Calculated properties

Compound  Symmetry  System  Functional  Remark  Result
monoclinic HfO$_2$  P2$_1$/c  Mo$_\text{i}$ defect, total magnetization (μB): 2 for q = +4, 1 for q = +3  r2SCAN meta-GGA  the spin is unsure; an unsure charge correction; such values missed their lab check  full width at half maximum of the emission band at 0 K for electron capture at charge +4 0.48 eV
4H-SiC  -  Rh$_\text{i}$ defect, net magnetization 2 μB (q = +1), 1 μB (q = 0), metastable geometry for q = +1  HISS  such values missed their lab check  spectral width of the emission at T = 0 K (h⁺ capture, initial q = 0) 0.31 eV
diamond cubic Si  Fd-3m  interstitial Y, net spin 1 μB at charge +2 and 2 μB at charge +1  DD-r2SCAN  the spin is unsure; such values missed their lab check  full width at half maximum of the emission band at 0 K for electron capture at charge +2 0.09 eV; spectral width of the emission at T = 0 K (h⁺ capture, initial q = +1) 0.10 eV
β-Si$_3$N$_4$  -  (Si$_\text{N}$ + V$_\text{N}$) complex, on N bonded to 3 Si at 1.73 Å on average and N bonded to 3 Si at 1.74 Å on average, magnetization 0 μB per cell at charge +2 and 1 μB per cell at charge +1, not the lowest-energy form at charge +1  HISS  such values missed their lab check  full width at half maximum of the emission band at 0 K for electron capture at charge +2 0.55 eV; spectral width of the emission at T = 0 K (h⁺ capture, initial q = +1) 0.56 eV